DFT results

am-InGaZnO4, O atom (neighbours Ga at 1.83 Å (which has 3 O), Ga at 1.92 Å (5 O), In at 2.17 Å (5 O); 2.92 Å from the defect) at an O vacancy holding one H (charge 0; as H on metal; the missing O was bonded to 1 Ga and 3 Zn; nearest metals Zn at 1.7 Å, Zn at 1.9 Å, Ga at 2.1 Å, Zn at 2.2 Å and In at 3.4 Å) / DFT-r2SCAN (remark: not checked against measurements; a learned potential made the glass; it may ionize in a larger cell; this form is never the stable one in HSE06) / isotropic ¹⁷O hyperfine constant a_iso -41.0 MHz / ¹⁷O hyperfine principal value (smallest in magnitude) -34.8 MHz / principal value of A(¹⁷O) with the second-largest magnitude -35.1 MHz / largest-magnitude principal component of the oxygen-17 hyperfine interaction -53.1 MHz
amorphous oxide of Ga and Zn in the atomic ratio 1:2, O atom (neighbours Ga at 1.87 Å (which has 3 O), Zn at 1.92 Å (4 O), Zn at 2.02 Å (4 O), Zn at 2.17 Å (5 O); 3.15 Å from the defect) at an O vacancy holding one H (charge 0; as H on metal; the missing O was bonded to 2 Ga and 1 Zn; nearest metals Ga at 1.7 Å, Ga at 2.0 Å, Zn at 2.1 Å, Zn at 2.5 Å and Zn at 3.4 Å) / LAK on r2SCAN geometries (remark: not checked against measurements; a learned potential made the glass; this form is never the stable one in HSE06) / isotropic ¹⁷O hyperfine constant a_iso -45.8 MHz / ¹⁷O hyperfine principal value (smallest in magnitude) -37.1 MHz / principal value of A(¹⁷O) with the second-largest magnitude -37.2 MHz / largest-magnitude principal component of the oxygen-17 hyperfine interaction -63.1 MHz
amorphous mixed oxide of indium, gallium and zinc in the atomic proportions 5:1:6, O atom (neighbours Ga at 1.92 Å (which has 5 O), Zn at 1.96 Å (4 O), In at 2.09 Å (4 O); 2.94 Å from the defect) at an O vacancy with one H 3.5 Å away (charge 0; as H on metal; the missing O was bonded to 3 In; the metals nearest to the vacant site are In at 2.0 Å, In at 2.3 Å, In at 2.5 Å, In at 2.8 Å and Zn at 3.4 Å) / DFT-r2SCAN (remark: not checked against measurements; a learned potential made the glass; it may ionize in a larger cell; this form is never the stable one in HSE06) / isotropic ¹⁷O hyperfine constant a_iso -30.9 MHz / ¹⁷O hyperfine principal value (smallest in magnitude) -21.7 MHz / principal value of A(¹⁷O) with the second-largest magnitude -22.2 MHz / largest-magnitude principal component of the oxygen-17 hyperfine interaction -48.8 MHz
amorphous oxide of In and Zn in the atomic ratio 1:5, O atom (neighbours Zn at 1.87 Å (which has 3 O), Zn at 1.95 Å (3 O), Zn at 1.98 Å (4 O); 3.16 Å from the defect) at an O vacancy with one H 2.0 Å away (charge 0; as H on metal; the missing O was bonded to 4 Zn; the metals nearest to the vacant site are Zn at 1.9 Å, Zn at 1.9 Å, Zn at 2.3 Å, Zn at 2.4 Å and Zn at 3.4 Å) / LAK on r2SCAN geometries (remark: not checked against measurements; a learned potential made the glass; it may ionize in a larger cell; this form is never the stable one in HSE06) / isotropic ¹⁷O hyperfine constant a_iso -71.8 MHz / ¹⁷O hyperfine principal value (smallest in magnitude) -60.6 MHz / principal value of A(¹⁷O) with the second-largest magnitude -61.0 MHz / largest-magnitude principal component of the oxygen-17 hyperfine interaction -93.8 MHz
amorphous mixed oxide of indium, gallium and zinc in the atomic proportions 1:4:1, O atom (neighbours Ga at 1.90 Å (which has 4 O), Ga at 1.91 Å (3 O), In at 2.08 Å (4 O); 2.65 Å from the defect) at an O vacancy holding one H (charge 0; as H on metal; the missing O was bonded to 3 Ga; nearest metals Ga at 1.8 Å, Ga at 2.1 Å, Ga at 2.3 Å, Zn at 2.8 Å and Ga at 3.1 Å) / HSE06 on r2SCAN geometries (remark: not checked against measurements; a learned potential made the glass; this form is never the stable one in HSE06) / isotropic ¹⁷O hyperfine constant a_iso -64.9 MHz / ¹⁷O hyperfine principal value (smallest in magnitude) -56.3 MHz / principal value of A(¹⁷O) with the second-largest magnitude -56.5 MHz / largest-magnitude principal component of the oxygen-17 hyperfine interaction -81.7 MHz
am-Ga2O3, O atom (neighbours Ga at 1.89 Å (which has 3 O), Ga at 1.91 Å (4 O), Ga at 1.92 Å (4 O); 3.58 Å from the defect) at an O vacancy holding one H (charge 0; as H on metal; the missing O was bonded to 4 Ga; nearest metals Ga at 1.7 Å, Ga at 2.2 Å, Ga at 2.2 Å, Ga at 2.3 Å and Ga at 3.4 Å) / LAK on r2SCAN geometries (remark: not checked against measurements; a learned potential made the glass; this form is never the stable one in HSE06) / isotropic ¹⁷O hyperfine constant a_iso -92.0 MHz / ¹⁷O hyperfine principal value (smallest in magnitude) -81.0 MHz / principal value of A(¹⁷O) with the second-largest magnitude -81.0 MHz / largest-magnitude principal component of the oxygen-17 hyperfine interaction -114 MHz
amorphous oxide of In and Zn in the atomic ratio 1:3, O atom (neighbours Zn at 2.00 Å (which has 4 O), Zn at 2.02 Å (4 O), In at 2.20 Å (5 O), Zn at 2.20 Å (5 O); 3.04 Å from the defect) at an O vacancy holding one H (charge 0; as H on metal; the missing O was bonded to 1 In and 3 Zn; nearest metals Zn at 1.6 Å, In at 2.1 Å, Zn at 2.1 Å, Zn at 2.1 Å and Zn at 3.1 Å) / HSE06 on r2SCAN geometries (remark: not checked against measurements; a learned potential made the glass; it may ionize in a larger cell; this form is never the stable one in HSE06) / isotropic ¹⁷O hyperfine constant a_iso -54.6 MHz / ¹⁷O hyperfine principal value (smallest in magnitude) -42.3 MHz / principal value of A(¹⁷O) with the second-largest magnitude -42.9 MHz / largest-magnitude principal component of the oxygen-17 hyperfine interaction -78.7 MHz